Simulation summary

At the r2SCAN+D3(BJ) level, Bi7SbSe12 in Pm, no. 6 shows a mean distance from Sb to its 3 nearest neighbours of 2.716 Å and a mean distance from Bi to its 3 nearest neighbours of 2.810 Å.

At the r2SCAN level, Ba3Hf3Sb2P4 in P-1, no. 2 shows a mean distance from Sb to its 3 nearest neighbours of 2.956 Å.

According to rVV10, Cd4Sb3AsBr4 in Cm, no. 8 has a mean distance from Sb to its 3 nearest neighbours of 2.835 Å and a mean distance from As to its 3 nearest neighbours of 2.703 Å.